DFT results

[MACE-MPA-0 (machine-learned potential)] MnSnS3 [R3]: bulk modulus = 46 GPa
[PET-OMat-S (machine-learned potential)] NbV₂FeO₈ [C2/m] (remark: not the ground state): bulk modulus = 202 GPa
[r2SCAN meta-GGA] BaCl₂ [P6̄2m]: bulk modulus = 37 GPa [lab value: BaCl2 (Pnma): bulk modulus = 47.2 GPa]
[MACE-MPA-0 (machine-learned potential)] Cu₅Pt [C2/m]: bulk modulus = 149 GPa
[PET-MAD-S 1.6 (machine-learned potential)] InCuSe₂ [P4̄m2], at 2 GPa: bulk modulus = 68 GPa [lab value: InCuSe2 (chalcopyrite, I-42d) at ambient pressure: bulk modulus = 62 GPa]
[PET-MAD-S 1.6 (machine-learned potential)] Pb₃CaSe₂S₂ [P4/mmm]: bulk modulus = 55 GPa
[PET-OMat-S (machine-learned potential)] AlFeLa₂O₆ [R3̄]: bulk modulus = 68 GPa
[r2SCAN meta-GGA] CdZnTe2 [P-4m2]: bulk modulus = 45 GPa